rhombohedral InAl4N2P3 [No. 160], (0001)-plane biaxial strain: +2%, cell clamped out of plane; evGW0@r2SCAN; computed E_gap 0.94 eV
orthorhombic LaZn4Ga2 [No. 65], P = 5 GPa; HSE06; V/N 17.4 Å³ per atom
monoclinic Ga4TiO8 [No. 12], P = 4 GPa; GGA-PBEsol; directionally averaged hole effective mass (harmonic mean) 3.081 m0
rhombohedral Co3Al3Si [No. 166]; optB86b-vdW; total magnetic moment per atom 0.11 μB per atom
MnPtAl [P63/mmc]; LAK; average DOS within approximately ±0.2 eV of the Fermi level 0.302 states/eV per atom; electron spin polarization in an energy window around EF -2.10 %; maximum site-projected spin moment 4.018 μB
tetragonal Cu3AsS4, P = 6 GPa; LDA; average DOS within approximately ±0.2 eV of the Fermi level 0.071 states/eV per atom
tetragonal Ti4WCu3 [No. 123], -4.5% isotropic strain within the (100) plane; PBEsol+SOC; total magnetic moment per atom 0.19 μB per atom
tetragonal Zr4CuIn3 [No. 123], constrained to the Zr4AuIn3 lattice; optPBE-vdW; computed E_gap 0.00 eV
rhombohedral LaNa3S3 [No. 148]; GGA-PBEsol (remark: without LO-TO splitting); highest optical phonon frequency at Γ 283 1/cm
orthorhombic Ru6In5Sn [No. 65], +2% isotropic strain within the (001) plane; GGA-PBEsol; V/N 16.5 Å³ per atom
orthorhombic Y2Ni2Sn [No. 71]; r²SCAN; V/N 19.8 Å³ per atom
orthorhombic Cd4MgBeSe4Te2 [No. 25], P = 3 GPa; MACE-MPA-0 (machine-learned potential); V/N 27.6 Å³ per atom
trigonal VMo2TaTe8 [No. 156]; r2SCAN+rVV10 (remark: doubtful: the average over energy may be far from the value at the Fermi level itself, and can even change the other way); average DOS within approximately ±0.4 eV of the Fermi level 0.278 states/eV per atom
triclinic C12H8Br2AuN4 [No. 2]; rVV10 (remark: doubtful: a missing or small moment may come from starting with too little spin, or none); average DOS within approximately ±0.4 eV of the Fermi level 0.104 states/eV per atom
Ti2Co3NiAl10 [Amm2]; r2SCAN+rVV10; average DOS within approximately ±0.4 eV of the Fermi level 0.416 states/eV per atom
Y5P4S [Immm]; HSE06; computed E_gap 0.00 eV
InAl2AsSb2 [Cm]; PET-OMat-S (machine-learned potential); V/N 29.7 Å³ per atom
body-centered cubic Ag, P = 2.5 GPa; r²SCAN; a 3.242 angstrom; ρ_calc 10.51 g/cm3; average nearest-neighbor distance ⟨dNN⟩ 2.808 angstrom; shortest bond length from Ag to its first coordination sphere 2.808 angstrom; longest Ag–neighbour distance in the first coordination sphere 2.808 angstrom; volumetric strain -2.303 %; vs experiment: Ag (Fm-3m) at ambient pressure: density 10.5 g/cm³ (pure)
tetragonal Fe2Co [No. 139]; GGA-PBEsol; average DOS within approximately ±0.2 eV of the Fermi level 0.565 states/eV per atom; average Fermi velocity 4.400 10⁵ m/s; electron spin polarization in an energy window around EF -43.67 %; Voigt–Reuss–Hill shear modulus 104.3 GPa; Hill Young's modulus EH 269.9 GPa; maximum site-projected spin moment 2.618 μB
rhombohedral H4MnP3NS6 [No. 146]; PBEsol+DMFT; largest screened d-shell local moment in the paramagnetic phase 4.809 μB; instantaneous d-shell moment (maximum over sites) 4.830 μB
tetragonal CdTa2Mo [No. 123], constrained to the CdZr2Mo lattice; r²SCAN (remark: doubtful); average Fermi velocity 2.496 10⁵ m/s
Ga2TeSe [P63mc], +1.6% biaxial strain in the (0001) plane, other dimensions held; rev-vdW-DF2; wavenumber of the lowest-lying optical phonon at the Brillouin zone centre (negative if imaginary) 20.73 1/cm
monoclinic LiLa2TaO6 [No. 14], P = 6 GPa; HSE06; computed minimum direct energy gap 5.657 eV
triclinic W4S6TeSe [No. 1]; rev-vdW-DF2; V/N 19.3 Å³ per atom
Mn3FePd4 [P2/m], -0.5% biaxial strain in the (001) plane; r²SCAN; total magnetic moment per atom 2.11 μB per atom
trigonal TiMoTaO6 [No. 163], +3% [11-20] uniaxial strain; HSE06; computed E_gap 1.67 eV
tetragonal V3Ta2Al [No. 123]; r²SCAN; E_form -0.09 eV atom⁻¹
tetragonal Rh4Zn3Sb [No. 139]; r²SCAN; average DOS within approximately ±0.2 eV of the Fermi level 0.201 states/eV per atom
tetragonal ZrWGe [No. 139]; r²SCAN; average DOS within approximately ±0.2 eV of the Fermi level 0.426 states/eV per atom
tetragonal CuPS3 [No. 136], P = 4 GPa; r²SCAN; V/N 18.8 Å³ per atom
WFeB2 [Pnma]; mBEEF; average DOS within approximately ±0.4 eV of the Fermi level 0.420 states/eV per atom
tetragonal MnFe9CoPt [No. 99]; GGA-PBEsol; total magnetic moment per atom 2.06 μB per atom